Computed values

| formula | space group | system | functional | remark | heat of formation [eV/atom] |
|---|---|---|---|---|---|
| Mo2CrN3 | Cmc21 | - | LDA | doubtful: it includes the strain energy of another functional's geometry | -1.1 |
| ordered InSe0.625S0.375 | Cm | - | PET-OMat-S+D3(BJ) (machine-learned potential) | - | -0.5 |
| Lu-Bi compound LuBi2 | Cmce | - | PBEsol | - | -0.5 |
| Dy-Fe-Au-Ga compound DyFe6Au2Ga4 | Immm | - | PBE | - | -0.2 |
| NaAg2SbTe4 | I-42m | - | LDA | - | -0.1 |
| ordered CdSe0.8Te0.2 | I-4m2 | - | PBE | - | -0.6 |
| Ge2ScGa3S8 | C222 | - | SevenNet-0 (machine-learned potential) | - | -0.5 |
| strontium hafnium ruthenium silicide SrHfRu6Si4 | P6/mmm | - | revTPSS | doubtful: it includes the strain energy of another functional's geometry | -0.4 |
| CoNi2Si6 | P-3m1 | - | MACE-MPA-0 (machine-learned potential) | - | -0.4 |
| Mn-Ni-Au-Pb compound Mn2NiAuPb2 | R3m | - | PET-OMat-S (machine-learned potential) | - | 0.2 |
| PbMgSSe | P3m1 | - | PET-MAD-S 1.6 (machine-learned potential) | - | -1.0 |
| PtBi2 | P-3m1 | started as P-3m1 | PBE | - | -0.2 |
| PbSi3C2Ge2 | P3m1 | - | LDA | - | 0.3 |
| IrPtGeSi | Pm | - | PW91 | doubtful: it includes the strain energy of another functional's geometry | -0.6 |
| hafnium tantalum vanadium carbide HfTaVC3 | C2/c | - | PET-MAD-S 1.6 (machine-learned potential) | - | -0.8 |
| NbReS2Se2 | P-6m2 | - | PET-OMat-S (machine-learned potential) | doubtful: it includes the strain energy of another functional's geometry | -0.5 |